DFT results

## potassium hexafluoroplatinate (K$_{2}$PtF$_{6}$) [P$\bar{3}$m1], oxygen substituting for fluorine (O$_\text{F}$), 16.7% O-doped
PBE results
net spin magnetic moment per cell: 1 μB
largest atomic spin magnetic moment: 0.691 μB

## PdCd3 [Pm-3m], Fe substituting for Pd, 1 in 8
r2SCAN results
remark: doubtful
net spin magnetic moment per cell: 2.531 μB

## M'-type yttrium orthotantalate, hafnium substituting for tantalum (Hf$_\text{Ta}$), 1 out of 4
PBE results
net spin magnetic moment per cell: 0.990 μB
largest atomic spin magnetic moment: 0.182 μB

## Ca3PbF8 [Cmmm], O substituting for F (next to 3 Ca, 6 F and 1 Pb), 1 in 16
optB88-vdW results
net spin magnetic moment per cell: 1 μB
largest atomic spin magnetic moment: 0.527 μB

## Sr3Ti2SnO9 [P4/mmm], P substituting for O (site 1 of 4), 1 in 18
PBEsol+U results
remark: doubtful: the moment doesn't fit the electron count, so bands are partly filled on this k-mesh
net spin magnetic moment per cell: 0.875 μB
largest atomic spin magnetic moment: 0.645 μB

## CdI2-type magnesium dibromide [P$\bar{3}$m1], tellurium substituting for bromine (Te$_\text{Br}$), -0.5% biaxial strain in the (0001) plane, 1/18 doping
PBE+D3(BJ) results
net spin magnetic moment per cell: 0.998 μB
largest atomic spin magnetic moment: 0.381 μB

## double perovskite Ba$_{2}$NiMoO$_{6}$, neutral vacant barium site (Va$_\text{Ba}$), cell size N$_{atoms}$ = 30
PBE results
net spin magnetic moment per cell: 6.003 μB
largest atomic spin magnetic moment: 1.598 μB

## ordered Ge$_{0.25}$Si$_{0.75}$O$_{2}$ [C2/m], nitrogen substituting for oxygen (N$_\text{O}$) (site 2 of 3), 12.5% N-doped
PBEsol results
net spin magnetic moment per cell: 1 μB
largest atomic spin magnetic moment: 0.553 μB

## ordered InAs$_{0.5}$P$_{0.5}$ [P3m1], iron substituting for indium (Fe$_\text{In}$) (next to 1 As and 3 P), 1 out of 18
r2SCAN results
net spin magnetic moment per cell: 5.003 μB
largest atomic spin magnetic moment: 3.607 μB

## In4P2AsSb [R3m], neutral P vacancy (site 2 of 2), 32-atom cell
PBE results
remark: doubtful
net spin magnetic moment per cell: 0.482 μB
largest atomic spin magnetic moment: 0.049 μB

## boron nitride (BN), carbon substituting for nitrogen (C$_\text{N}$) in a sheet, 1 out of 16
PBE results
net spin magnetic moment per cell: 1 μB
largest atomic spin magnetic moment: 0.284 μB

## ordered MgSn$_{0.5}$Si$_{0.5}$N$_{2}$ [I$\bar{4}$], neutral vacant magnesium site (Va$_\text{Mg}$) (site 1 of 2), cell size N$_{atoms}$ = 32
mBJ results
net spin magnetic moment per cell: 2 μB
largest atomic spin magnetic moment: 0.394 μB